Q: What does DFT (r2SCAN) give for tetragonal Bi₂In₁₂AgCu (#139) (remark: doubtful: the cell and its end members may not have kept one structure)?
A: The formation energy referenced to the P4/mmm phases of AgIn₆Bi and CuIn₆Bi is -2.566 meV per atom.